cubic ordered PbTe$_{0.25}$S$_{0.75}$ (Pm$\bar{3}$m); r2SCAN (remark: doubtful: the cell and its end members may not have kept one structure); energy of mixing from PbS and PbTe in the Fm-3m structure 76.01 meV/atom